DFT results

a fit to the RPA's screening (on r2SCAN's bands) run on Li2Mg5Ga4Te12 (I-4) finished: inverse range of the dielectric screening = 1.10 Å⁻¹
a fit to the RPA's screening (on r2SCAN's bands) run on Ti2RuIr2Ge2 (I-42d) finished: inverse range of the dielectric screening = 1.48 Å⁻¹
a fit to the RPA's screening (on r2SCAN's bands) run on LiMgGeO2(BO3) (Pbam) finished: inverse range of the dielectric screening = 1.47 Å⁻¹
a fit to the RPA's screening (on r2SCAN's bands) run on Cd2GeSiP4 (I-4) finished: inverse range of the dielectric screening = 1.24 Å⁻¹
a fit to the RPA's screening (on r2SCAN's bands) run on Zn4GeTe5 (I-4) finished: inverse range of the dielectric screening = 1.15 Å⁻¹
a fit to the RPA's screening (on r2SCAN's bands) run on HfSn2S6 (P-31m) finished: inverse range of the dielectric screening = 1.27 Å⁻¹
a fit to the RPA's screening (on r2SCAN's bands) run on ε-Bi2O3 (Pccn) finished: inverse range of the dielectric screening = 1.26 Å⁻¹
a fit to the RPA's screening (on r2SCAN's bands) run on Hg3GaF6 (R-3m) finished: inverse range of the dielectric screening = 1.25 Å⁻¹
a fit to the RPA's screening (on r2SCAN's bands) run on LiBTeO5 (P-1) finished: inverse range of the dielectric screening = 1.43 Å⁻¹
a fit to the RPA's screening (on r2SCAN's bands) run on Y3BiO6 (P-1) finished: inverse range of the dielectric screening = 1.35 Å⁻¹
a fit to the RPA's screening (on r2SCAN's bands) run on PtGeSe (P213) finished: inverse range of the dielectric screening = 1.34 Å⁻¹
a fit to the RPA's screening (on r2SCAN's bands) run on RaAg2SiSe4 (I222) finished: inverse range of the dielectric screening = 1.23 Å⁻¹